Calculated properties

[PBE+D3(BJ)] ordered Ge₀.₅Si₀.₅C in P6̄m2, -1% [0001] uniaxial strain: electron band mass = 0.38 m_e
[r2SCAN] PdCdLi₂ in Fm3̄m (remark: doubtful): mean Fermi velocity ⟨v_F⟩ = 9.176 10⁵ m/s
[HSE06] InScSi₂O₇ in C2/m (remark: doubtful: it includes the strain energy of another functional's geometry): energy per atom referenced to the C2 atomic arrangement = -1.339 meV per atom
[SevenNet-0 (machine-learned potential)] ordered Rb₀.₅K₀.₅AlF₄ in Cmmm: min. optical phonon freq. at Γ (imag. as negative) = -32.94 cm⁻¹
[LDA] ReMo₃S₇Se in P3m1, +2% (0001) biaxial strain: calculated band-gap energy = 0.0 eV
[EAM (force field)] L12 MgAg3 in Pm-3m, +1.5% biaxial strain in the (001) plane (remark: without LO-TO splitting): highest-frequency Γ mode without LO–TO splitting = 277 cm⁻¹
[PBEsol] In₃P₂As in P3m1, -1% (0001) biaxial strain: calculated band-gap energy = 0.2 eV
[r2SCAN] SiGa in P6₃/mmc (remark: doubtful: it includes the strain energy of another functional's geometry): energy relative to the I4̄m2 phase = 52.67 meV per atom
[PBEsol] ordered Ti₀.₅Zr₀.₅O₂ in R3̄m: ρ = 5.628 g/cm^3, average distance from each atom to its closest neighbor = 2.088 Å, lattice parameter a = 3.515 Å, lattice parameter c = 16.80 Å, mean bond length between the Ti site and its 8 nearest neighbours = 2.100 Å; vs experimental value: Ti0.5Zr0.5O2 (orthorhombic, Pbcn): density = 5.15 g/cm³ (theoretical density from unit cell)
[SevenNet-0 (machine-learned potential)] beta-pyrochlore W₂CsO₆, +2% (001) biaxial strain: average volume per atom = 17 Å³/atom
[PBEsol] Mg3ZnSe4 in P-43m: E_form = -1.1 eV atom⁻¹
[LDA] SnPtS4 in C2/m, +1% biaxial strain in the (100) plane: strain-induced change in total energy = 2.068 meV per atom, ⟨σ_∥⟩ (tension positive) = 1.670 GPa